Computed values

Ca2YbReO6 [P21/c]; HSE06 hybrid DFT; theoretical electronic band gap: 1.32 eV